Computed values

CrMnCsF₆ (space group P312), neutral Li interstitial defect (Liᵢ), periodic cell with 27 atoms by TASK -> total spin magnetic moment of the cell 25 Bohr magnetons, maximum local spin moment 4.690 Bohr magnetons
Hg₃STe₂ (space group C2), substitutional Sb on the Te site (SbTe), 1/8 substitution by hybrid DFT (HSE06) -> calculated max. energy gap near EF 0.938 eV, calculated electronic gap between occupied and empty levels 0.000 eV
Ti₂CrTe₄ (space group C2/m) by hybrid DFT (HSE06) (remark: doubtful) -> calculated band gap Eg 0.0 eV
ZnNbSc₂ (space group P4/mmm), neutral Sc antisite on the Zn site (ScZn), relative to the pure elements, supercell of 32 atoms by DFT (r2SCAN) -> E_form 2.0 eV
NiCs₂Br₅ (space group I4mm), (100) surface plane, 11.3 Å thick film by vdW-DF-C09 -> maximum local spin moment 0.686 Bohr magnetons
ScSbNi₂O₆ (space group R3), substitutional vanadium on the Ni site (site 2 of 2), 1/8 substitution by DFT (r2SCAN) -> total spin magnetic moment of the cell 1 Bohr magnetons
BaMgAg2In (space group I-4m2), Cs substituting for Ba, 1 in 5 by hybrid DFT (HSE06) -> mean density of states in a window of roughly ±0.4 eV centred on EF 0.460 states/eV per atom
Pd₂CaGeSi (space group I4mm) by PET-OMAD-S (machine-learned potential) -> GH 34.48 GPa, Young's modulus (Voigt–Reuss–Hill average) 92.61 GPa, C11 144.0 GPa, C12 52.27 GPa, C13 87.44 GPa, C33 158.4 GPa
IrCeSb (space group Pnma) by vdW-DF-cx (remark: doubtful: it includes the strain energy of another functional's geometry) -> ΔHf -0.9 eV atom⁻¹
Sc2N (space group I41/amd) by DFT (PBEsol) -> mean density of states in a window of roughly ±0.2 eV centred on EF 0.980 states/eV per atom
Ta₄Co₂PdSe₁₂, isolated sheet by DFT (PBEsol) -> work function Φ 5.1 eV
ordered Sc₀.₈₇₅Al₀.₁₂₅N (space group P2/m), neutral Sc vacancy (VSc) (site 3 of 5), periodic cell with 32 atoms by HSEsol (remark: doubtful) -> total spin magnetic moment of the cell 3 Bohr magnetons